Calculated properties

Al$_{2}$ZnSe$_{4}$ (P-42m, No. 111) by DFT-PBEsol (remark: without LO-TO splitting) → top zone-centre optical mode 403 1/cm